Calculated properties

the reaction CH3CH* → CH3C* + H* on Rh(211) / rev-vdW-DF2 / breaking C-H bond distance at the TS 1.40 Å / transition-state imaginary-mode wavenumber with immobile slab atoms, sign dropped 393 cm-1 / total net Bader charge of the adsorbed species in the TS geometry -0.21 e / ZPE correction to the forward barrier -0.11 eV
H loss from adsorbed CH2OH to give CHOH* and H* on β-Mo2N(001) with Mo/N termination / rev-vdW-DF2 (remark: the program warned about an electronic state) / breaking C-H bond distance at the TS 1.69 Å / transition-state imaginary-mode wavenumber with immobile slab atoms, sign dropped 760 cm-1 / total net Bader charge of the adsorbed species in the TS geometry -0.74 e / ZPE correction to the forward barrier -0.15 eV
Langmuir–Hinshelwood step cyclo[C(C(C)(CH3))CCHC(CH3)(O)CHCH](a) + O(a) → cyclo[C(C(C)(CH2))CCHC(CH3)(O)CHCH](a) + OH(a) over Ru(10-11) / rev-vdW-DF2 / breaking C-H bond distance at the TS 1.45 Å / d(H–O) at the transition state for the incipient bond 1.18 Å / transition-state imaginary-mode wavenumber with immobile slab atoms, sign dropped 1249 cm-1 / total net Bader charge of the adsorbed species in the TS geometry -2.20 e / ZPE correction to the forward barrier -0.14 eV
the reaction CH4* → CH3* + H* on Si-terminated Mo3Si(110) / rev-vdW-DF2 (remark: the barrier may be too low, as DFT didn't follow the whole path) / breaking C-H bond distance at the TS 1.66 Å / transition-state imaginary-mode wavenumber with immobile slab atoms, sign dropped 485 cm-1 / total net Bader charge of the adsorbed species in the TS geometry -0.58 e / ZPE correction to the forward barrier -0.10 eV
elementary step CH3C(O)NCH* + * → CH3C(O)NC* + H* on Co(0001) / rev-vdW-DF2 / breaking C-H bond distance at the TS 1.39 Å / transition-state imaginary-mode wavenumber with immobile slab atoms, sign dropped 174 cm-1 / total net Bader charge of the adsorbed species in the TS geometry -0.78 e / ZPE correction to the forward barrier -0.13 eV
CH3CNC(CH2)CH2_ads → CH2C(CH2)NCCH2_ads + H_ads on aluminum-terminated theta-phase CuAl2(001) / rev-vdW-DF2 (remark: the surface itself rearranges) / breaking C-H bond distance at the TS 1.56 Å / transition-state imaginary-mode wavenumber with immobile slab atoms, sign dropped 1018 cm-1 / total net Bader charge of the adsorbed species in the TS geometry -2.79 e / ZPE correction to the forward barrier -0.16 eV
reaction Ir(EtCp)(cod)* → Ir(cyclo[CCH2CH2CHCHCH2CH2CH])(EtCp)* + H* on Ir(111) precovered with 5.6 NH per nm², 1.61 nm² cell, cod: 1,5-cyclooctadiene / rev-vdW-DF2 (remark: the layer has a lower arrangement that the search missed; the layer rearranges into a higher form than its reference, and a lower one may exist; the search may have missed a lower arrangement of the layer) / breaking C-H bond distance at the TS 1.71 Å / transition-state imaginary-mode wavenumber with immobile slab atoms, sign dropped 708 cm-1 / total net Bader charge of the adsorbed species in the TS geometry -0.04 e / ZPE correction to the forward barrier -0.21 eV
surface reaction CH3CCH_ads → CH3CC_ads + H_ads on IrAl(110), Al/Ir termination / rev-vdW-DF2 / breaking C-H bond distance at the TS 1.43 Å / transition-state imaginary-mode wavenumber with immobile slab atoms, sign dropped 810 cm-1 / total net Bader charge of the adsorbed species in the TS geometry -0.65 e / ZPE correction to the forward barrier -0.18 eV
decomposition of surface-bound (CH3)3CN to surface-bound CH3C(CH2)(CH3)N and H on Mo(110) with 7.1 coadsorbed Cl atoms per nm², 1.12 nm² surface supercell / rev-vdW-DF2 (remark: the layer rearranges into a higher form than its reference, and a lower one may exist) / breaking C-H bond distance at the TS 1.65 Å / transition-state imaginary-mode wavenumber with immobile slab atoms, sign dropped 867 cm-1 / total net Bader charge of the adsorbed species in the TS geometry -1.14 e / ZPE correction to the forward barrier -0.17 eV
elementary step CHCC* + * → CCC* + H* on Ni(111) / rev-vdW-DF2 / breaking C-H bond distance at the TS 1.62 Å / transition-state imaginary-mode wavenumber with immobile slab atoms, sign dropped 946 cm-1 / total net Bader charge of the adsorbed species in the TS geometry -0.94 e / ZPE correction to the forward barrier -0.15 eV
elementary step CH2CH2OH* + * → CH2CHOH* + H* on Cu(111) / rev-vdW-DF2 / breaking C-H bond distance at the TS 1.55 Å / transition-state imaginary-mode wavenumber with immobile slab atoms, sign dropped 920 cm-1 / total net Bader charge of the adsorbed species in the TS geometry -0.22 e / ZPE correction to the forward barrier -0.19 eV
dissociation of adsorbed CH3CHCH2 into CH3CHCH* and H* on Si-terminated TaSi2(10-12) / rev-vdW-DF2 / breaking C-H bond distance at the TS 1.79 Å / transition-state imaginary-mode wavenumber with immobile slab atoms, sign dropped 846 cm-1 / total net Bader charge of the adsorbed species in the TS geometry -1.55 e / ZPE correction to the forward barrier -0.15 eV
elementary step CNC(CH3)NC* → CNC(CH2)NC* + H* at the Co/Si-terminated (100) surface of CoSi / rev-vdW-DF2 / breaking C-H bond distance at the TS 1.56 Å / transition-state imaginary-mode wavenumber with immobile slab atoms, sign dropped 686 cm-1 / total net Bader charge of the adsorbed species in the TS geometry -0.73 e / ZPE correction to the forward barrier -0.15 eV
reaction (Cp)* → cyclo[CCHCHCHCH]* + H* on Ni/Si-terminated NiSi(010) (axes b < a < c) / rev-vdW-DF2 (remark: a much lower path may exist) / breaking C-H bond distance at the TS 1.56 Å / transition-state imaginary-mode wavenumber with immobile slab atoms, sign dropped 565 cm-1 / total net Bader charge of the adsorbed species in the TS geometry -1.14 e / ZPE correction to the forward barrier -0.21 eV
dissociation of adsorbed CH2OH into CHOH* and H* on Al-terminated Al3Ta(110) / rev-vdW-DF2 / breaking C-H bond distance at the TS 1.68 Å / transition-state imaginary-mode wavenumber with immobile slab atoms, sign dropped 832 cm-1 / total net Bader charge of the adsorbed species in the TS geometry -1.67 e / ZPE correction to the forward barrier -0.18 eV
dissociation of adsorbed CH2CHCH2 into CH2CHCH* and H* on Si-terminated NiSi2(111) / rev-vdW-DF2 / breaking C-H bond distance at the TS 1.41 Å / transition-state imaginary-mode wavenumber with immobile slab atoms, sign dropped 1009 cm-1 / total net Bader charge of the adsorbed species in the TS geometry -1.13 e / ZPE correction to the forward barrier -0.21 eV
the reaction CH3CCH3* → CH3CCH2* + H* on W(110) / rev-vdW-DF2 / breaking C-H bond distance at the TS 1.36 Å / transition-state imaginary-mode wavenumber with immobile slab atoms, sign dropped 590 cm-1 / total net Bader charge of the adsorbed species in the TS geometry -0.90 e / ZPE correction to the forward barrier -0.08 eV
surface reaction CH3NCH2_ads → CH2NCH2_ads + H_ads on CoAl(110), Al/Co termination / rev-vdW-DF2 / breaking C-H bond distance at the TS 1.47 Å / transition-state imaginary-mode wavenumber with immobile slab atoms, sign dropped 702 cm-1 / total net Bader charge of the adsorbed species in the TS geometry -0.84 e / ZPE correction to the forward barrier -0.09 eV
reaction Ti(CH3CH(CH2)CH3)CpCl2* → Ti(CH3C(CH2)CH3)CpCl2* + H* on Al-terminated γ-TiAl(110) / rev-vdW-DF2 (remark: the barrier may be too low, as DFT didn't follow the whole path; the barrier may be far too high, as the path may not begin at the reactant's lowest pose) / breaking C-H bond distance at the TS 1.74 Å / transition-state imaginary-mode wavenumber with immobile slab atoms, sign dropped 541 cm-1 / total net Bader charge of the adsorbed species in the TS geometry -1.07 e / ZPE correction to the forward barrier -0.09 eV
cleavage of hydrogen from surface-bound CH2C(CH)CH2, with CH2C(C)CH2 and H both staying adsorbed, on tetragonal MoSi2(112) terminated by silicon / rev-vdW-DF2 / breaking C-H bond distance at the TS 1.65 Å / transition-state imaginary-mode wavenumber with immobile slab atoms, sign dropped 905 cm-1 / total net Bader charge of the adsorbed species in the TS geometry -2.07 e / ZPE correction to the forward barrier -0.16 eV
the reaction chd* → cyclo[CH2CHCHCHCHCH]* + H* on N/Ti-terminated TiN(100), chd: 1,3-cyclohexadiene / rev-vdW-DF2 / breaking C-H bond distance at the TS 1.48 Å / transition-state imaginary-mode wavenumber with immobile slab atoms, sign dropped 1103 cm-1 / total net Bader charge of the adsorbed species in the TS geometry -0.21 e / ZPE correction to the forward barrier -0.15 eV
the reaction Ni(EtCp)* → Ni(cyclo[C(CHCH3)CHCHCHCH])* + H* on Al/Ni-terminated NiAl(110) / rev-vdW-DF2 / breaking C-H bond distance at the TS 1.90 Å / transition-state imaginary-mode wavenumber with immobile slab atoms, sign dropped 211 cm-1 / total net Bader charge of the adsorbed species in the TS geometry -0.75 e / ZPE correction to the forward barrier -0.20 eV
surface reaction CHNH2_ads → CNH2_ads + H_ads on Al3Sc(111), Al/Sc termination / rev-vdW-DF2 / breaking C-H bond distance at the TS 1.61 Å / transition-state imaginary-mode wavenumber with immobile slab atoms, sign dropped 685 cm-1 / total net Bader charge of the adsorbed species in the TS geometry -1.36 e / ZPE correction to the forward barrier -0.17 eV